Simulation summary

We ran r2SCAN on HSE06 geometries on a substitutional Ga dopant adjacent to a substitutional Te dopant (Ga_Si–Te_Si) in diamond cubic Si (charge 0, spin 1/2, about C3v symmetry, nucleus: Si with 4 Si at 2.35 to 2.36 Å, 5.77 Å from the atom with the most spin, mean of 3 alike) (remark: the cell is far too small for this state; sensitive to the k-mesh; the isotropic part lacks core polarization) and found that its A_iso(²⁹Si) is -21.5 MHz and its anisotropic ²⁹Si hyperfine constant b (A∥ = a + 2b) is -0.23 MHz. We ran r2SCAN on HSE06 geometries on As on Ge's site next to interstitial H in rutile GeO2 (P42/mnm) (charge +1, spin 1/2, about C1 symmetry, nucleus: O with 2 Ge at 1.86 to 1.93 Å and 1 As at 1.91 Å, 1.91 Å from the atom with the most spin) (remark: this charge is never the stable one) and found that its ¹⁷O quadrupole coupling constant is 8.29 MHz and its N↑ − N↓ in the atom's Voronoi cell is 0.104 electrons. We ran r2SCAN-D4//ωB97X-D3(BJ) on the gas-phase ion-pair formation e⁻ + Ti(NMe2)3(SMe) → Ti(NMe2)2(SMe)⁻ + NMe2⁺ (rearranged) + e⁻ (remark: not checked against measurements) and found that its reaction threshold energy from thermochemistry at 0 K is 8.89 eV. We ran RPBE-D3//r2SCAN+rVV10 on O2 on H-terminated Ge(110), all top-layer Ge dangling bonds capped by H (coverage 0.74 per nm², intact) (remark: not checked against measurements; at best metastable, as a reacted form is lower in r2SCAN+rVV10) and found that its adsorbate binding energy Eb (more negative = stronger binding) is -0.09 eV. We ran RPBE + transition-state theory with a kT/h prefactor on a near-interface N dangling bond back-bonded to two Ga and one Al for Si3N4 on polar Al0.25Ga0.75N faces (0.9 Å into the Al0.25Ga0.75N from interface 2, the N face, (000-1), of Al0.25Ga0.75N against Si3N4, total charge 0, reaction: N-H + H′2 → N-H′ + HH′) (remark: one path at one site in one model; not checked against measurements) and found that its lg(kf/s⁻¹), ZPE-corrected, at 125 °C is -12.0, its lg(kf/s⁻¹), ZPE-corrected, at 400 °C is -1.6, its log10 kr (s⁻¹, ZPE-corrected, T = 125 °C) is -12.0 and its log10 kr (s⁻¹, ZPE-corrected, T = 400 °C) is -1.6. We ran DFT (r2SCAN) on an ordered alloy formed by replacing 1 out of every 16 W atoms with In in W (Im-3m) (neutral W15In cell of symmetry Pm-3m, in tension along [100], other stresses relaxed) and found that its energy relative to the unstrained structure at 1% tensile strain is 1.8 meV atom⁻¹, its energy relative to the unstrained structure at 2.5% tensile strain is 11.1 meV atom⁻¹, its energy relative to the unstrained structure at 5% tensile strain is 41.2 meV atom⁻¹, its energy relative to the unstrained structure at 7.5% tensile strain is 85.3 meV atom⁻¹, its energy relative to the unstrained structure at 10% tensile strain is 137.2 meV atom⁻¹ and its energy relative to the unstrained structure at 12.5% tensile strain is 192.3 meV atom⁻¹. When gaseous Ge(hmds)(OH)⁺ (doublet, cation of: (bis(trimethylsilyl)amido)(hydroxo)germanium) is calculated with ωB97X-D3(BJ), the Hirshfeld charge on Ge is 0.50 e, the Hirshfeld charge on the bis(trimethylsilyl)amido ligand is 0.60 e, the sum of Hirshfeld atomic charges over the OH ligand is -0.10 e, the Hirshfeld Nα − Nβ for the Ge atom is 0.07, the Hirshfeld spin population on the bis(trimethylsilyl)amido ligand is 0.90 and the Hirshfeld ρs(OH ligand) is 0.04. We ran ωB97M-V//ωB97X-D3(BJ) on gaseous NbF4(OiPr) (name: tetrafluoro(isopropoxo)niobium) (remark: not checked against measurements) and found that its first vertical ionization energy is 11.81 eV, its E(neutral) − E(anion) with both at the neutral equilibrium geometry is 0.60 eV, its AEA is 1.57 eV and its anion vertical electron detachment energy (VEDE) is 2.27 eV. When the reaction Ti(N(CH3)2)Cl2* → Ti(N(CH3)2)Cl* + Cl* on Si/Ti-terminated C54-TiSi2(131) (axes a < b < c) is calculated with RPBE//rev-vdW-DF2 (remark: this method puts whole depositions too far uphill), the energy of reaction with all species adsorbed separately is -0.09 eV. We ran r2SCAN ΔSCF on r2SCAN+rVV10 geometries on a Si atom (in C3H9Si; bonded to 3 C, and to 3 Ta of the surface) of reacted SiHMe3 (split into C3H9Si (on Ta) and H (on Ta)) on adsorbate-free Ta (110) facet (coverage 0.81 per nm²) (remark: not checked against measurements; other products may be lower) and found that its core-level Si 2p3/2 binding-energy shift (relative to Si bonded to H and 3 C in gaseous SiHMe3, after adding the adsorbate-free surface's work function) is -1.29 eV, its initial-state part of the Si 2p3/2 shift (relative to Si bonded to H and 3 C in gaseous SiHMe3, after adding the adsorbate-free surface's work function) is 1.59 eV and its final-state (screening) part of the Si 2p3/2 shift (relative to Si bonded to H and 3 C in gaseous SiHMe3, after adding the adsorbate-free surface's work function) is -2.88 eV. We ran r2SCAN+rVV10 on the reaction Ge-Ge + H2O → Ge-OH + H-Ge of one molecule with one Ge-Ge bond in amorphous GeSe (mean over 3 typical bonds) (remark: barely checked against measurements; a learned potential made the glass; probably about 0.2 eV too low, to judge by coupled cluster on molecules; many such bonds gave no path; at some sites the attacked bond doesn't fully break; at some sites it includes the molecule's move from another atom, where it may react more easily) and found that its activation barrier ΔE‡ referenced to the molecule's most stable precursor state at the bond is 2.08 eV. We ran HISS on interstitially incorporated O close to where the SiO2 film meets the Si(001) substrate in model 2 (0.0 Å into the Si from interface 1, bonded to 2 Si at charge 0, Fermi level at the VBM of Si, against O2 molecules) (remark: one site in one model; the defect moves or rebonds away from this site; not checked against measurements) and found that its defect formation energy in charge state 0 is -4.83 eV. When Co(Me-amd)2 adsorbed on Co/Si-terminated CoSi2(110) (Me-amd: N,N'-dimethylacetamidinate) is calculated with rev-vdW-DF2, the change in zero-point energy upon adsorption is 0.1 eV, the q_Bader(ads) is -1.20 e, the ΔΦ_ads at an area of 1.62 nm² per adsorbate is -1.45 eV and the highest unscaled harmonic adsorbate frequency ω_max is 3038 1/cm. When the gas-phase dissociative electron attachment e⁻ + NbF5(NCMe) → NbF4(NCMe) + F⁻ (NCMe: acetonitrile) is calculated with B2GP-PLYP-D3(BJ)//ωB97X-D3(BJ) (remark: not checked against measurements), the reaction threshold energy from thermochemistry at 0 K is 1.98 eV. We ran DD-PBE0 on HSE06 geometries on the Ge–vacancy pair (Ge_C–V_C) in cubic diamond (C) (charge 0, spin 1, about D3d symmetry, nucleus: C with 4 C at 1.54 to 1.56 Å, 2.46 Å from the atom with the most spin, mean of 6 alike) and found that its isotropic HFCC for ¹³C is 4.87 MHz, its ¹³C anisotropic hyperfine parameter b (A∥ = a + 2b) is 1.16 MHz and its N↑ − N↓ in the atom's Voronoi cell is 0.016 electrons. We ran r2SCAN+rVV10 on GaN(10-10) with OH singly capping each uppermost Ga and H singly capping each uppermost N, at an adsorbed HCl loading of 2.0 per nm² (0.99 nm² cell) and found that its mean net atomic charge (Bader) before modification, surface Ga that gains 1 added Cl neighbours is 1.75 e, its mean net atomic charge (Bader) after modification, surface Ga with 1 added Cl neighbours is 1.68 e, its initial mean bond distance to back-bonded N neighbors, intact bonds, for surface Ga that takes up 1 added Cl is 1.946 Å and its mean bond distance from surface Ga carrying 1 added Cl to its back-bonded N neighbours, intact bonds, after modification is 1.939 Å.